Compound	Space group	Case	Functional	Result
tetragonal Co2 Ir1 Mo4 Rh1	P4/mmm	1 + 1 superlattice	DFT (r2SCAN)	density 12.07 g/cm³; mean distance to the nearest neighbour 2.674 Å; lattice constant a 3.782 Å; lattice constant c 7.662 Å; mean distance from Rh to its 12 nearest neighbours 2.684 Å; mean distance from Ir to its 12 nearest neighbours 2.688 Å
B1 Se1	-	2D slab, two layers, turned 180°, Se over B	HSE06+D3	electron affinity 2.78 eV